Computed values

We ran r2SCAN on D019 MoRh3 (P63/mmc) (remark: not checked against measurements) and found that its total Fermi surface area, summed over both spins is 34.0 Å⁻², its ⟨v_F⟩ is 4.40 ×10⁵ m/s and its Fermi-level DOS per atom is 0.830 states/(eV atom).

When an O atom (bonded to 2 In and 1 Ga; 3.80 Å from the defect) at an O vacancy (charge +2; the missing O was bonded to 1 In, 1 Ga and 2 Zn; nearest metals Zn at 2.1 Å, Zn at 2.2 Å, In at 2.4 Å, Ga at 2.5 Å and In at 3.0 Å) in amorphous In-Ga-Zn oxide (In:Ga:Zn = 2:1:3) is calculated with r2SCAN (remark: such values missed their lab check; a learned potential made the glass), the oxygen-17 quadrupolar coupling C_Q is 5.03 MHz and the electric-field-gradient (EFG) asymmetry η is 0.56.

We ran r2SCAN+rVV10 on wurtzite AlN containing 33.3 at.% yttrium relative to total cations ((0001) film, -2% biaxial strain, one Al32Y16N48 SQS, single-domain) (remark: this method missed its lab check) and found that its piezoelectric strain coefficient d33,f of a clamped thin film, normal to the film plane is 6.40 pm/V.

We ran transition-state theory on HSE06-D3(BJ)//r2SCAN+rVV10 on MoCl5 adsorbed on a full inhibitor layer of ethanol (bound by EtOH + OH* → C2H5O* + H2O; 3.4 per nm²) on Mo native oxide, modeled as a-MoO3 with 4.1 OH/nm² (lateral cell area 1.46 nm², under 10 Pa of gas) (remark: not checked against measurements; one patch of a glass that a learned potential made; with estimated vibrations) and found that its log10(equilibrium coverage) of the molecularly adsorbed species at 400 °C, as a fraction of sites and with reactions neglected is -4.6.

We ran transition-state theory on optB88-vdW//r2SCAN+rVV10 on the reaction [C5HF6O2]* + Ru(tmm)(CO)3 → [C5HF6O2]Ru(tmm)(CO)2* + CO (Ru(tmm)(CO)3 = tricarbonyl(trimethylenemethane)ruthenium) at a full inhibitor layer of hexafluoroacetylacetone (enol) (bound by Hhfac + NH2* → C5HO2F6* + NH3; 1.7 per nm²) on a-Si3N4 surface bearing 4.3 NH2 groups and 4.3 NH groups per nm² (lateral cell area 1.16 nm², under 10 Pa of gas) (remark: not checked against measurements; its edge-sharing tetrahedra may be unusually reactive; one patch of a glass that a learned potential made; the slab has a lower form; with estimated vibrations) and found that its log10(net TOF / s⁻¹) at 150 °C, without competing reactions is -17.2, its log10(net TOF / s⁻¹) at 250 °C, without competing reactions is -13.9 and its log10(net TOF / s⁻¹) at 350 °C, without competing reactions is -11.7.

We ran DD-r2SCAN on a H interstitial complexed with a H interstitial (H_i–H_i) in baddeleyite-type hafnia (total magnetization (μB): 0 for q = 0, 1 for q = -1) (remark: one charge is never the lowest (negative U); from an extrapolated curve; such values missed their lab check) and found that its lattice relaxation energy in charge state -1, starting from the relaxed structure of charge state 0 is 1.06 eV.

When the band of the bend of SiH bonded to three Si (4 modes per cell) at the reacting site before the step BH3(g) + H* → BH2* + H2(g) (at a surface Si atom) on H-passivated Si(001)-2×1 (cell area 2.4 nm²) is calculated with rev-vdW-DF2 (remark: not checked against measurements), the surface-normal component of the infrared intensity per cell is 0.4 km/mol.

We ran r2SCAN-D4//ωB97X-D3(BJ) on the gas-phase dissociation Mo(CNMe) → Mo + CNMe (CNMe: methyl isocyanide) (remark: not checked against measurements; a ground state's spin is unsure) and found that its ΔE_diss(0 K) is 0.89 eV.

When an F atom (in C4HF5, which has no bond to the surface; bonded to C; F-C 1.32 Å; one of 4 alike) of reacted hexafluorobutadiene (split into C4HF5 (with H from the slab, with no bond to the surface) and HF (with H from the slab, with no bond to the surface)) on TiN(111) with a mixed O/OH termination (O:OH = 2:1) filling all sites of the next N layer (surface coverage 1.08 nm⁻²) is calculated with PBEsol ΔSCF on r2SCAN+rVV10 geometries (remark: not checked against measurements; an idealized termination; other products may be lower), the ΔE_B(F 1s) vs. C4F6(g) (F bound to C, 1.31 Å from its heavy neighbor) after adding the work function Φ of the adsorbate-free surface is -3.62 eV.

When an In atom (bonded to 6 O; 2.12 Å from the defect) at an O vacancy (charge +2; the missing O was bonded to 1 In and 2 Ga; nearest metals Ga at 2.1 Å, In at 2.1 Å, Ga at 2.2 Å, Ga at 2.6 Å and Ga at 3.4 Å) in a-InGaO (In:Ga = 1:2) is calculated with LAK on r2SCAN geometries (remark: such values missed their lab check, which had only other elements; a learned potential made the glass; includes a lasting rearrangement of the glass), the ¹¹⁵In NQCC (C_Q) is -107 MHz.

We ran scalar-relativistic r2SCAN on the Ga–Sb pair (neutral atoms, isolated) (energies in the center-of-mass system, classical scattering by the repulsive branch of the lowest state identified) (remark: not checked against measurements) and found that its momentum transfer cross-section σ_mt at a collision energy of 100 eV is 4.46 Å², its momentum transfer cross-section σ_mt at a collision energy of 300 eV is 2.88 Å², its momentum transfer cross-section σ_mt at a collision energy of 1000 eV is 1.62 Å² and its momentum transfer cross-section σ_mt at a collision energy of 3000 eV is 0.849 Å².

We ran harmonic transition-state theory on optB88-vdW//rev-vdW-DF2 on the reaction SiO* → O* + Si* on Al/Co-terminated CoAl(110) (remark: the same calculation in rev-vdW-DF2 missed its lab check on barriers) and found that its 200 °C forward rate constant, log10(k/s⁻¹) is 9.1, its 300 °C forward rate constant, log10(k/s⁻¹) is 9.7, its 400 °C forward rate constant, log10(k/s⁻¹) is 10.2, its log₁₀(k_−1/s⁻¹), reverse step, per site with θ = 1 for each reacting adsorbate, T = 300 °C is 9.3 and its log₁₀ of the surface reaction probability per collision from the gas phase at 300 °C is 0.0.

When antipolar orthorhombic Pbca Hf0.25Zr0.75O2 with 1.56% uncompensated O vacancies on the O sites (cell and ions relaxed to zero stress, single Zr24Hf8O63 SQS cell) is calculated with r2SCAN+rVV10 (remark: not checked against measurements), the calculated E_gap (counting any defect levels) is 1.75 eV.

We ran r2SCAN on the 12 O atoms (those within 4 Å of the defect) at interstitial H (charge -1; as H on metal; nearest metals In at 1.7 Å, Zn at 2.3 Å, Ga at 3.0 Å, In at 3.4 Å and In at 3.4 Å) in amorphous In-Ga-Zn oxide (In:Ga:Zn = 2:1:1) (remark: not checked against measurements; a learned potential made the glass; usually not the lowest form at this charge; without the cell's charged background, about 0.2 eV higher per unit of positive charge) and found that its mean initial-state O 1s core-level shift (CLS) in binding energy vs. the same atoms without the defect is -0.21 eV.

When P at the (10-12)[1-210] symmetric tilt grain boundary in hcp Ru (substituting for Ru, 5.84 solute atoms per nm²) is calculated with LAK + Landauer transport (remark: the same calculation in r2SCAN missed its lab check on pure metals' clean boundaries; may not be converged), the added area-specific resistance vs. the undoped boundary is -0.073 fΩ m², the area-normalized resistance is 0.477 fΩ m², the average probability of electron reflection is 45.5 % and the area-normalised Landauer conductance, G/A is 0.9527 ×10¹⁵ S/m².

We ran scalar-relativistic r2SCAN on the O–Cd pair (neutral atoms, isolated) (lowest-lying state found, taken as positive with the positive pole at Cd) and found that its μ(R = 0.5 Å) is -0.73 D, its μ(R = 0.6 Å) is -1.37 D, its μ(R = 0.7 Å) is -1.88 D, its μ(R = 0.8 Å) is -1.97 D, its μ(R = 0.9 Å) is -1.61 D and its μ(R = 1 Å) is -0.86 D.